Computed values

* chalcopyrite silver aluminum selenide (space group I$\bar{4}$2d, #122): r2SCAN+rVV10 ΔE$_{f}$ -0.71 eV/atom
* Bi$_{2}$Al$_{5}$Se$_{8}$Br$_{5}$ (space group P3m1, #156): r2SCAN+rVV10 ΔE$_{f}$ -0.92 eV/atom
* Ba$_{2}$TiWO$_{6}$ (space group Fm$\bar{3}$m, #225): r²SCAN ΔE$_{f}$ -3.02 eV/atom
* TlGdS$_{2}$ (space group R$\bar{3}$m, #166): r²SCAN ΔE$_{f}$ -1.69 eV/atom
* Sr2InTaO6 (space group P21/c): r²SCAN ΔE$_{f}$ -2.91 eV/atom
* Na2PtSe2 (space group Cmc21): vdW-DF-cx ΔE$_{f}$ -0.79 eV/atom
* gallium arsenate (space group P$\bar{4}$2$_{1}$m, #113): r2SCAN+rVV10 ΔE$_{f}$ -1.69 eV/atom [expt.: GaAsO4 (P3121): formation enthalpy = -240.6 kcal/mol (298 K)]
* SrFe2(SeO3)4 (space group P2/m): r2SCAN+U ΔE$_{f}$ -1.45 eV/atom
* TlSnF3 (space group Pc): r2SCAN+rVV10 ΔE$_{f}$ -2.25 eV/atom
* Ni3Bi2S2 (space group Pmma): r²SCAN ΔE$_{f}$ -0.28 eV/atom
* BaTcP (space group P4/nmm, #129): r²SCAN ΔE$_{f}$ -0.82 eV/atom
* Hf$_{3}$Mo$_{2}$Si$_{3}$ (space group P6$_{3}$/mcm, #193): r²SCAN ΔE$_{f}$ -0.72 eV/atom